First-principles data

According to DFT-PBEsol, Zr2InC MAX phase (remark: doubtful: it includes the strain energy of another functional's geometry) has an E_form of -0.79 eV/atom.

At the optB88-vdW level, YSc2In2N5 [R3m, rhombohedral] (remark: doubtful: it includes the strain energy of another functional's geometry) shows an E_form of -1.17 eV/atom.

At the DFT-PBE level, RuCo5Ni2Al18 [Cm, monoclinic] shows an E_form of -0.47 eV/atom.

According to PET-MAD-S 1.6 (machine-learned potential), InGaSb2 [P3m1, trigonal] has an E_form of -0.20 eV/atom.

According to DFT-PBE, PdNiSi [F-43m] has an E_form of -0.16 eV/atom.

At the DFT (LDA) level, NbW2MoSe8 [Pmm2, orthorhombic] (remark: doubtful: it includes the strain energy of another functional's geometry) shows an E_form of -0.70 eV/atom.

At the MACE-MPA-0 (machine-learned potential) level, W2MoSi6 [C2/m, monoclinic] shows an E_form of -0.41 eV/atom.

According to MACE-MPA-0 (machine-learned potential), Pt2Ir2GeSi3 [Pm, monoclinic] has an E_form of -0.64 eV/atom.

According to TPSS, tetragonal PbTiO3 [P4mm] (remark: doubtful: it includes the strain energy of another functional's geometry) has an E_form of -2.36 eV/atom. When it is measured, the formation enthalpy is -286.5 kcal/mol, or -2.485 eV/atom (distorted CaTiO3 type, 298 K).

According to DFT-r2SCAN, Re2Si [P63/mmc] (remark: doubtful: it includes the strain energy of another functional's geometry) has an E_form of 0.29 eV/atom.

At the DFT (LDA) level, MoGeSi [P4mm, tetragonal] shows an E_form of -0.38 eV/atom.

According to DFT-PBE, K4BiAsO5 [Amm2] has an E_form of -1.34 eV/atom.

At the r²SCAN+D3(BJ) level, Al3B5N8 [Amm2, orthorhombic] shows an E_form of -1.05 eV/atom.

At the MACE-MPA-0 (machine-learned potential) level, NaLiSbNbS6 [R3, rhombohedral] shows an E_form of -0.71 eV/atom.

According to PBEsol+D3(BJ), BaN2 [I4/mmm, tetragonal] has an E_form of -0.71 eV/atom. When BaN2 (C2/c) is measured, the formation enthalpy is -172 kJ/mol.

At the DFT-r2SCAN level, wurtzite SiC shows an E_form of -0.36 eV/atom. In experiments on SiC (phase not stated), the formation enthalpy is -15 kcal/mol (298 K).

According to PW91, a 2D sheet of ZrSeTe has an E_form of -1.03 eV/atom.

According to rev-vdW-DF2, TiReS2Se2 [P3m1, trigonal] has an E_form of -0.73 eV/atom.

At the DFT-PBE level, Li2PbHfSe4 [Pmm2, orthorhombic] shows an E_form of -1.05 eV/atom.

According to DFT-PBE, ZrSi3C2Ge2 [P3m1, trigonal] has an E_form of 0.05 eV/atom.

At the DFT-r2SCAN level, Ru2Pt2GeSi3 [Pm, monoclinic] (remark: doubtful: it includes the strain energy of another functional's geometry) shows an E_form of -0.63 eV/atom.

At the LAK level, ZnGe2O5 [P-1, triclinic] (remark: doubtful: it includes the strain energy of another functional's geometry) shows an E_form of -1.82 eV/atom.

At the r²SCAN+rVV10 level, HfN [F-43m, cubic] (remark: doubtful: it includes the strain energy of another functional's geometry) shows an E_form of -1.77 eV/atom. Measurements on HfN (NaCl type, Fm-3m) find a formation enthalpy of -369.4 kJ/mol.

According to DFT-PBEsol, Ca2TiSnO6 [P4/mmm, tetragonal] has an E_form of -2.65 eV/atom.

According to MS2, Tl2CsScF6 [I4/m, tetragonal] (remark: doubtful: it includes the strain energy of another functional's geometry) has an E_form of -2.72 eV/atom.

At the DFT-PBE level, Mn4PtHg [Pmc21] shows an E_form of 0.07 eV/atom.

According to DFT-PBE, Pd3Rh3SbBi5 [Cm, monoclinic] has an E_form of -0.25 eV/atom.

At the DFT-PBE level, Hf4Zr6Cr3Ge [P6_3/mmc, hexagonal] shows an E_form of -0.03 eV/atom.

At the DFT-PBE level, Mn2Co4SiSb [R-3m] (remark: doubtful: it includes the strain energy of another functional's geometry) shows an E_form of -0.16 eV/atom.

According to SevenNet-l3i5 (machine-learned potential), ScInO3 [Cm, monoclinic] has an E_form of -2.48 eV/atom.

At the RPBE level, HfSi3C4 [P3m1] (remark: doubtful: it includes the strain energy of another functional's geometry) shows an E_form of -0.12 eV/atom.

At the PET-MAD-S 1.6 (machine-learned potential) level, K2Na3Cl5 [I4/mmm] shows an E_form of -2.13 eV/atom.